Relaxed structures from a DFT study of the reaction SiH3N(CH3)2* → SiH2N(CH3)2* + H* on Si-terminated tetragonal WSi2(112) precovered with 6.4 Br per nm²

They can include metastable forms and reference structures, such as a clean host or a free molecule. Learned potentials proposed many of the starting structures, and made any amorphous part.

A slab (Br8Si60W24), relaxed in rev-vdW-DF2 with the first 48 atoms held:
92
Lattice="12.8777 0 0 -3.2607 9.6582 0 0 0 27.5" pbc="T T F"
Si 3.079 3.092 6
Si 9.518 3.092 6
Si -0.154 6.311 6
Si 6.285 6.311 6
Si 3.051 9.531 6
Si 9.49 9.531 6
Si 5.51 2.3 6.67
Si 11.949 2.3 6.67
Si 2.276 5.519 6.67
Si 8.715 5.519 6.67
Si -0.957 8.739 6.67
Si 5.482 8.739 6.67
W 1.479 1.485 7.322
W 7.918 1.485 7.322
W 4.685 4.705 7.322
W 11.124 4.705 7.322
W 1.451 7.924 7.322
W 7.89 7.924 7.322
Si 3.887 0.671 7.973
Si 10.326 0.671 7.973
Si 0.654 3.89 7.973
Si 7.093 3.89 7.973
Si 3.86 7.109 7.973
Si 10.299 7.109 7.973
Si 3.085 3.098 8.643
Si 9.524 3.098 8.643
Si -0.148 6.317 8.643
Si 6.29 6.317 8.643
Si 3.057 9.537 8.643
Si 9.496 9.537 8.643
W 5.493 2.283 9.294
W 11.932 2.283 9.294
W 2.26 5.503 9.294
W 8.699 5.503 9.294
W -0.973 8.722 9.294
W 5.465 8.722 9.294
Si 1.462 1.468 9.946
Si 7.901 1.468 9.946
Si 4.668 4.688 9.946
Si 11.107 4.688 9.946
Si 1.435 7.907 9.946
Si 7.874 7.907 9.946
Si 3.893 0.676 10.616
Si 10.332 0.676 10.616
Si 0.66 3.896 10.616
Si 7.099 3.896 10.616
Si 3.866 7.115 10.616
Si 10.304 7.115 10.616
W 3.093 3.085 11.323
W 9.514 3.087 11.284
W -0.136 6.309 11.287
W 6.283 6.295 11.301
W 3.034 9.546 11.255
W 9.491 9.532 11.273
Si 5.445 2.31 11.907
Si 11.964 2.291 11.861
Si 8.698 5.503 11.88
Si -0.95 8.734 11.877
Si 5.438 8.759 11.885
Si 2.259 5.513 12.001
Si 8.04 1.433 12.606
Si 4.757 4.678 12.624
Si 1.463 1.452 12.723
Si 1.483 7.948 12.67
Si 7.884 7.897 12.712
Si 11.086 4.671 12.783
W 10.277 7.115 13.112
W 10.386 0.697 13.186
W 0.614 3.844 13.162
W 7.155 3.94 13.237
W 3.916 7.168 13.16
W 3.893 0.621 13.278
Si -0.291 6.487 13.8
Si 9.566 3.047 13.884
Si 2.914 3.316 13.915
Si 6.315 6.268 13.905
Si 9.481 9.451 13.864
Si 6.218 1.538 14.034
Si 5.81 8.601 14.345
Si 12.1 2.179 14.491
Si 9.022 5.428 14.495
Si -1.091 8.766 14.518
Si 2.729 8.923 14.561
Si 3.582 5.437 14.797
Br 0.531 5.218 15.58
Br 3.382 1.826 15.697
Br 6.705 3.042 15.812
Br 12.03 2.085 16.758
Br 9.014 5.491 16.76
Br -1.257 8.509 16.77
Br 2.543 8.817 16.825
Br 4.108 5.28 16.983
